Computed values

With r²SCAN+rVV10, we obtain for a supported Zn_3 cluster on bare GaN(10-10) (lowest form found, unreacted with the surface) (remark: this method missed its lab check; the flat form isn't level) a per-atom dissociation energy of the supported cluster into isolated adatoms of 0.04 eV, a dissociation energy for loss of one atom as an isolated adatom of 0.17 eV, an E_form per atom (vs. bulk metal) of 0.44 eV and a cluster binding energy per atom with respect to atoms in vacuum (> 0 if bound) of 1.24 eV.

With RPBE, we obtain for a supported Pd_2 cluster on bare TiC(100) (lowest form found, unreacted with the surface) (remark: the same calculation in r2SCAN+rVV10 missed its lab check) a per-atom dissociation energy of the supported cluster into isolated adatoms of 0.16 eV, a dissociation energy for loss of one atom as an isolated adatom of 0.31 eV and a cluster binding energy per atom with respect to atoms in vacuum (> 0 if bound) of 2.71 eV.

Calculations on W_2/h-La2O3(0001) (bare) (lowest form found, unreacted with the surface) with r²SCAN+rVV10 (remark: this method missed its lab check) yield a per-atom dissociation energy of the supported cluster into isolated adatoms of 1.55 eV, a dissociation energy for loss of one atom as an isolated adatom of 3.09 eV, an E_form per atom (vs. bulk metal) of 4.63 eV and a cluster binding energy per atom with respect to atoms in vacuum (> 0 if bound) of 3.72 eV.

With RPBE, we obtain for a supported Pd_2 cluster on bare ZrN(100) (lowest form found, unreacted with the surface) (remark: the same calculation in r2SCAN+rVV10 missed its lab check) a per-atom dissociation energy of the supported cluster into isolated adatoms of 0.23 eV, a dissociation energy for loss of one atom as an isolated adatom of 0.46 eV and a cluster binding energy per atom with respect to atoms in vacuum (> 0 if bound) of 2.59 eV.

Calculations on a 3-atom In cluster on bare β-Si3N4(0001) (lowest form found, unreacted with the surface) with GGA-PBEsol (remark: the same calculation in r2SCAN+rVV10 missed its lab check; the surface is metastable, as it has a lower form) yield a per-atom dissociation energy of the supported cluster into isolated adatoms of 0.15 eV, a dissociation energy for loss of one atom as an isolated adatom of -0.40 eV and a cluster binding energy per atom with respect to atoms in vacuum (> 0 if bound) of 3.12 eV.

With rev-vdW-DF2, we obtain for a cluster of 2 Mg atoms on a single layer of 1T-SnS2 (lowest form found, including any reaction with the surface) (remark: the same calculation in r2SCAN+rVV10 missed its lab check; it reacts with the surface, and a lower structure may well be missing) a per-atom dissociation energy of the supported cluster into isolated adatoms of 0.13 eV, an E_form per atom (vs. bulk metal) of -0.98 eV and a cluster binding energy per atom with respect to atoms in vacuum (> 0 if bound) of 2.35 eV.

With rev-vdW-DF2, we obtain for a 3-atom Cu cluster on α-cristobalite SiO2(101) with 4.9 single silanols per nm² (lowest form found, unreacted with the surface) (remark: the same calculation in r2SCAN+rVV10 missed its lab check; may include a change of the surface itself; the intact adatom is only metastable) a per-atom dissociation energy of the supported cluster into isolated adatoms of 1.13 eV and a dissociation energy for loss of one atom as an isolated adatom of 1.07 eV.

Calculations on a 4-atom Mg cluster on Rh(111) (lowest form found, unreacted with the surface) with r²SCAN+rVV10 (remark: this method missed its lab check; the slab's magnetism may be an artefact) yield a per-atom dissociation energy of the supported cluster into isolated adatoms of -0.05 eV, a dissociation energy for loss of one atom as an isolated adatom of -0.14 eV, an E_form per atom (vs. bulk metal) of -0.96 eV, a cluster binding energy per atom with respect to atoms in vacuum (> 0 if bound) of 2.78 eV and a ΔE of fission into supported clusters of size 2 and 2 of -0.08 eV.

With RPBE, we obtain for Zn_4 on F-terminated TiN(111), F filling every site of the next N layer (lowest form found, unreacted with the surface) (remark: the same calculation in r2SCAN+rVV10 missed its lab check; an idealized termination) a per-atom dissociation energy of the supported cluster into isolated adatoms of 0.10 eV, a dissociation energy for loss of one atom as an isolated adatom of 0.34 eV, an E_form per atom (vs. bulk metal) of 0.62 eV, a cluster binding energy per atom with respect to atoms in vacuum (> 0 if bound) of 0.12 eV and a ΔE of fission into supported clusters of size 2 and 2 of 0.40 eV.

With r²SCAN+rVV10, we obtain for Zn_3 on clean β-Mo2N(001) (lowest form found, unreacted with the surface) (remark: this method missed its lab check; the slab's magnetism may be an artefact; a cluster changed between flat and heaped in this method) a per-atom dissociation energy of the supported cluster into isolated adatoms of 0.01 eV, a dissociation energy for loss of one atom as an isolated adatom of 0.42 eV, an E_form per atom (vs. bulk metal) of -0.12 eV and a cluster binding energy per atom with respect to atoms in vacuum (> 0 if bound) of 1.81 eV.

With r²SCAN+rVV10, we obtain for a supported Mg_4 cluster on bare NiAl(110) (lowest form found, unreacted with the surface) (remark: this method missed its lab check) a per-atom dissociation energy of the supported cluster into isolated adatoms of 0.01 eV, a dissociation energy for loss of one atom as an isolated adatom of 0.12 eV, an E_form per atom (vs. bulk metal) of -0.25 eV, a cluster binding energy per atom with respect to atoms in vacuum (> 0 if bound) of 2.06 eV and a ΔE of fission into supported clusters of size 2 and 2 of 0.17 eV.

Calculations on a supported Zn_4 cluster on bare MgO(100) (lowest form found, unreacted with the surface) with rev-vdW-DF2 (remark: the same calculation in r2SCAN+rVV10 missed its lab check) yield a per-atom dissociation energy of the supported cluster into isolated adatoms of 0.16 eV, a dissociation energy for loss of one atom as an isolated adatom of 0.37 eV, an E_form per atom (vs. bulk metal) of 0.78 eV, a cluster binding energy per atom with respect to atoms in vacuum (> 0 if bound) of 0.32 eV and a ΔE of fission into supported clusters of size 2 and 2 of 0.56 eV.

With r²SCAN+rVV10, we obtain for a supported In_6 cluster on W(110) with a half-monolayer (2×1) adlayer of O in 3-fold hollows (lowest form found, unreacted with the surface) (remark: this method missed its lab check; a larger cell may hold a lower, longer shape; the flat form isn't level) a per-atom dissociation energy of the supported cluster into isolated adatoms of 0.04 eV, a dissociation energy for loss of one atom as an isolated adatom of 0.09 eV, a cluster binding energy per atom with respect to atoms in vacuum (> 0 if bound) of 2.79 eV, a ΔE of fission into supported clusters of size 4 and 2 of -0.14 eV and a ΔE of fission into supported clusters of size 3 and 3 of -0.31 eV.

Calculations on Pt_3/H:Si(100)-(2×1), each dimer atom singly H-capped (lowest form found, including any reaction with the surface) with r²SCAN+rVV10 (remark: this method missed its lab check; an atom lies within the surface; it reacts with the surface, and a lower structure may well be missing) yield a per-atom dissociation energy of the supported cluster into isolated adatoms of 0.33 eV and an E_form per atom (vs. bulk metal) of 0.38 eV.

Calculations on monolayer MoTe2 with an adsorbed Re_6 cluster (lowest form found, unreacted with the surface) with r²SCAN+rVV10 (remark: this method missed its lab check; an atom lies within the surface; includes the cost of raising sunken adatoms to the surface; rests on an intact structure that is metastable against reacting with the surface) yield a per-atom dissociation energy of the supported cluster into isolated adatoms of -0.01 eV.

With r²SCAN+rVV10, we obtain for a supported Sn_2 cluster on bare TaC(100) (lowest form found, unreacted with the surface) (remark: this method missed its lab check) a per-atom dissociation energy of the supported cluster into isolated adatoms of 0.04 eV, a dissociation energy for loss of one atom as an isolated adatom of 0.07 eV and a cluster binding energy per atom with respect to atoms in vacuum (> 0 if bound) of 3.73 eV.

With GGA-PBEsol, we obtain for a 2-atom Sn cluster on monolayer WS2 (lowest form found, unreacted with the surface) (remark: the same calculation in r2SCAN+rVV10 missed its lab check) a per-atom dissociation energy of the supported cluster into isolated adatoms of 0.97 eV and a dissociation energy for loss of one atom as an isolated adatom of 1.94 eV.

Calculations on a cluster of 5 Au atoms on a single layer of 1T-PtSe2 (lowest form found, unreacted with the surface) with rev-vdW-DF2 (remark: the same calculation in r2SCAN+rVV10 missed its lab check) yield a per-atom dissociation energy of the supported cluster into isolated adatoms of 0.79 eV, a dissociation energy for loss of one atom as an isolated adatom of 1.14 eV, an E_form per atom (vs. bulk metal) of 1.10 eV, a cluster binding energy per atom with respect to atoms in vacuum (> 0 if bound) of 2.27 eV and a ΔE of fission into supported clusters of size 3 and 2 of 1.33 eV.

With RPBE, we obtain for 3-atom manganese cluster on the (111) surface of iridium (lowest form found, unreacted with the surface) (remark: the same calculation in r2SCAN+rVV10 missed its lab check) a per-atom dissociation energy of the supported cluster into isolated adatoms of 0.05 eV, a dissociation energy for loss of one atom as an isolated adatom of 0.17 eV and a cluster binding energy per atom with respect to atoms in vacuum (> 0 if bound) of 3.34 eV.

Calculations on a 3-atom Ti cluster on Pt(111) (lowest form found, unreacted with the surface) with r²SCAN+rVV10 (remark: this method missed its lab check; rests on an intact structure that is metastable against reacting with the surface; the program warned about an electronic state) yield a per-atom dissociation energy of the supported cluster into isolated adatoms of -0.64 eV, an E_form per atom (vs. bulk metal) of -1.14 eV and a cluster binding energy per atom with respect to atoms in vacuum (> 0 if bound) of 6.01 eV.